DFT results

With PBEsol on r2SCAN geometries, we obtain for iridium at an interstitial site ($\mathrm{Ir_{i}}$) in TiAlN$_{2}$ (space group I4$_{1}$/amd) (alloy with ordered site occupancies) (remark: not checked against measurements) a dissolution energy of Ir, referenced to bulk Ir of 9.39 eV.

With ωB97M-V//ωB97X-D3(BJ), we obtain for the gas-phase ligand exchange NbBr5 + SiH2Cl2 → NbHBr4 + SiHBrCl2 (remark: not checked against measurements) an enthalpic barrier at 298 K from infinitely separated reactants along the singlet reaction path of 59.9 kJ mol⁻¹.

Calculations on O/InP(110) (single adatom, bare surface) with HSE06//r2SCAN+rVV10 (remark: the same calculation in r2SCAN+rVV10 missed its lab check on barriers) yield a hopping diffusion barrier E$_{hop}$ along the next-easiest direction after the easiest of 2.487 eV.

With HSEsol, we obtain for the phosphorus–boron complex ($\mathrm{P_{Si}}$–$\mathrm{B_{Si}}$) in zircon-type HfSiO$_{4}$ (lowest-energy structure taken separately for each charge) (remark: the supercell may bias an open shell's anisotropy; not checked against measurements) a lowest of the three principal elastic dipole components, charge +1, Fermi level pinned to the VBM (positive = lattice dilation) of -20.9 eV, an intermediate principal value of the force dipole tensor (elastic dipole, positive for dilation of the crystal) in the +1 charge state, E$_{F}$ at the valence band top of -11.7 eV and a most positive principal value of the elastic dipole tensor for charge state +1, Fermi level pinned at the VBM (positive for an expansive defect) of -6.0 eV.

Calculations on Si on Al's site next to a vacancy of As in zinc-blende AlAs (space group F-43m) (in its lowest form at each charge) with HSE (remark: not checked against measurements) yield an E$_{f}$(strained) − E$_{f}$(unstrained) for q = -1 at E$_{F}$ = E$_{VBM}$, hydrostatic ΔV/V$_{0}$ = -1.5% of -209 meV, an E$_{f}$(strained) − E$_{f}$(unstrained) for q = -1 at E$_{F}$ = E$_{VBM}$, hydrostatic ΔV/V$_{0}$ = +1.5% of 179 meV, a ΔE$_{f}$ at +2% biaxial strain in the (001) plane, lowest-energy defect orientation, q = -1, E$_{F}$ = E$_{VBM}$ of 22 meV, a formation enthalpy change of the defect in charge state -1 with uniaxial loading along [110] to -1% strain, preferred orientation, Fermi energy at the valence-band edge of -214 meV and a formation enthalpy change of the defect in charge state -1 with uniaxial loading along [110] to +1% strain, preferred orientation, Fermi energy at the valence-band edge of -42 meV.

With r2SCAN+rVV10, we obtain for wurtzite AlN co-doped with Ga (12.5% of cation sites) and Gd (12.5% of cation sites) (cell relaxed to zero stress, single Al$_{36}$Ga$_{6}$Gd$_{6}$N$_{48}$ SQS, lowest-energy polarization inversion path found with no imposed uniformity, 48 f.u.) (remark: not checked against measurements) a polarisation switching barrier of 69.1 meV per formula unit.

With r²SCAN, we obtain for nickel at an interstitial site ($\mathrm{Ni_{i}}$) in W (space group Pm$\bar{3}$n) (remark: not checked against measurements) a dissolution energy of Ni, referenced to bulk Ni of 4.86 eV.

Calculations on inward sulfur diffusion at CoSi$_{2}$(111) (Si-terminated) (2.0 S atoms/nm², from the lowest-energy site within 2.58 Å below the surface to the lowest-energy site at a depth of 2.58–5.16 Å) with r2SCAN+rVV10 on rescaled rev-vdW-DF2 geometries (remark: not checked against measurements; the thin clean slab is slightly more stable with its upper planes slid; metastable, as a structure with a displaced host atom lies over 1 eV lower; the saddle leads to a state with a displaced host atom; not the effective barrier, as the route passes a lower minimum that would trap the atom) yield a transition-state energy relative to the initial state, excluding zero-point energy of 0.12 eV.

Calculations on migration of atomic hydrogen into the Mo(321) stepped surface (most weakly bound atom of a 10.8 atoms/nm² H adlayer (6 per cell), the rest remaining adsorbed, from its most stable subsurface site within 2.15 Å of the surface to its most stable site at a depth of 2.15–4.3 Å) with RPBE on rescaled rev-vdW-DF2 geometries (remark: not checked against measurements; not the effective barrier, as the route passes a lower minimum that would trap the atom) yield a transition-state energy relative to the initial state, excluding zero-point energy of 0.47 eV.

With r2SCAN on HSE06 geometries, we obtain for Hf on Al's site in wurtzite AlN (space group P63mc) (charge -1, spin 1, about Cs symmetry, nucleus: N with 4 Al at 1.84 to 1.91 Å, 3.53 Å from the atom with the most spin) (remark: the ground state is unsure; in a test radical the isotropic part was over 25% off the all-electron value) an isotropic part of the nitrogen-14 hyperfine tensor of 27.9 MHz and a dipolar hyperfine coupling T of ¹⁴N (A∥ = A$_{iso}$ + 2T) of 1.72 MHz.

With r2SCAN + Kubo-Greenwood on PBEsol geometries, we obtain for Ta$_{72}$N$_{18}$O$_{10}$ with an amorphous structure (prepared by melt quenching, static atoms) (remark: this method missed its lab check on glasses; a learned potential made the glass) a zero-temperature resistivity of 206 μΩ-cm.

Calculations on a missing As atom with added H near the Al$_{2}$O$_{3}$-on-As-terminated-In$_{0.5}$Ga$_{0.5}$As(001) interface (at a depth of 1.1 Å in In$_{0.5}$Ga$_{0.5}$As, measured from interface 1 between its upper As-terminated (001) face and Al$_{2}$O$_{3}$) with HSE (remark: one site in one model) yield a net spin moment, q = +1 of 1 μ_B, a shortest interatomic distance from the H atom to a bonded neighbour, Ga, charge state +1 of 1.606 Å, an IAO charge of the H atom, charge state +1 of -0.12 e and a maximum Hirshfeld spin moment on a single atom (In), charge state +1 of 0.35 μ_B.